Computed values

DFT (r2SCAN) gives a (110)-oriented Hf3 Mg3 N5 O3 Sc2 surface [P4/mmm, #123] a work function Φ of 1.69 eV.
DFT (r2SCAN) predicts that a (100)-oriented Li1 Se8 Sn4 surface [F-43m, #216] has a work function Φ of 4.89 eV.
DFT (r2SCAN) predicts that a (10-2)-oriented Hf9 N12 Sc1 surface [C2/m, #12] has a work function Φ of 2.52 eV.
DFT (r2SCAN) gives a (100)-oriented Fe7 Mn2 Si3 surface [P-1, #2] a work function Φ of 4.19 eV.
DFT (r2SCAN) predicts that a (001)-oriented Mg3 Si2 Y4 surface [P2/m, #10] has a work function Φ of 3.48 eV.
DFT (r2SCAN) predicts that a (115)-oriented Ge1 Mg3 Pt5 surface [P4/nmm, #129] has a work function Φ of 4.64 eV.
DFT (r2SCAN) gives a (401)-oriented Ag2 Ca5 Sn4 surface [Pbam, #55] a work function Φ of 3.08 eV.
DFT (r2SCAN) gives a (010)-oriented Pt2 W1 surface [Cmcm, #63] a work function Φ of 5.26 eV.
r2SCAN+rVV10 gives a (310)-oriented S2 Sb3 Te2 surface [C2/m, #12] a work function Φ of 4.34 eV.
DFT (r2SCAN) predicts that a (210)-oriented Al2 Cu1 Fe1 surface [Fm-3m, #225] has a work function Φ of 4.34 eV.
DFT (r2SCAN) gives the (312) surface of Sc2Hf2ZrGe3 [Cmcm] a work function Φ of 3.65 eV.
DFT (r2SCAN) predicts that a (112)-oriented Ni2 Si2 Zr1 surface [I4/mmm, #139] (spin-unpolarized) has a work function Φ of 4.65 eV.
r2SCAN+rVV10 gives a (101)-oriented Ac1 Bi2 Cu1 surface [I4/mmm, #139] a work function Φ of 4.10 eV.
DFT (r2SCAN) gives a (100)-oriented Ba4 O1 Zn1 surface [Cmcm, #63] a work function Φ of 2.28 eV.
DFT-PBEsol gives a (010)-oriented Al1 In5 Rh3 Te1 surface [Fmm2, #42] a work function Φ of 4.11 eV.
DFT (r2SCAN) gives a (110)-oriented Cr3 Si4 surface [I4/mmm, #139] (spin-unpolarized) a work function Φ of 4.45 eV.
DFT (r2SCAN) gives a (310)-oriented Ni1 Pd4 surface [I4/m, #87] a work function Φ of 4.92 eV.
DFT (r2SCAN) gives a (10-1)-oriented La1 O6 Ta2 surface [C2/m, #12] a work function Φ of 2.07 eV.
DFT (r2SCAN) predicts that a (111)-oriented La2 Ru2 Tm3 surface [C2/c, #15] has a work function Φ of 2.70 eV.
r2SCAN+rVV10 predicts that a (0001)-oriented Ag1 Bi1 S2 surface [P-3m1, #164] has a work function Φ of 6.38 eV.
DFT (r2SCAN) gives a (101)-oriented P1 Re2 surface [Pnma, #62] a work function Φ of 4.82 eV.
DFT (r2SCAN) gives a (11-23)-oriented Al3 Mo1 Sc2 surface [R-3m, #166] a work function Φ of 3.95 eV.
DFT (r2SCAN) predicts that a (001)-oriented Nb1 Sb1 Ta1 surface [P4/nmm, #129] has a work function Φ of 4.61 eV.
DFT (r2SCAN) predicts that a (301)-oriented Mg3 Si2 surface [P4/mbm, #127] has a work function Φ of 3.96 eV.
DFT (r2SCAN) gives a (103)-oriented Nd1 Ni2 Si2 surface [I4/mmm, #139] (spin-unpolarized) a work function Φ of 3.90 eV.
DFT (r2SCAN) predicts that a (10-11)-oriented Ca2 Ge3 Y3 surface [P6$_3$/mcm, #193] has a work function Φ of 3.41 eV.
DFT (r2SCAN) predicts that a (100)-oriented Ag1 Au1 Rh2 Ti3 surface [Cmmm, #65] has a work function Φ of 3.89 eV.
DFT (r2SCAN) predicts that a (105)-oriented Co2 Nd1 Si2 surface [I4/mmm, #139] (spin-unpolarized) has a work function Φ of 3.41 eV.
DFT (r2SCAN) predicts that the (0001) surface of Nb3Pt2B7 [P-3m1] has a work function Φ of 5.51 eV.
DFT (r2SCAN) gives a (113)-oriented Hf1 Pt5 Zn1 surface [P4/mmm, #123] a work function Φ of 4.92 eV.
DFT (r2SCAN) predicts that a (10-10)-oriented B3 W1 surface [P-3m1, #164] has a work function Φ of 4.96 eV.
DFT (r2SCAN) gives a (110)-oriented Ga3 Ir3 Pt1 Zn1 surface [P4mm, #99] a work function Φ of 5.06 eV.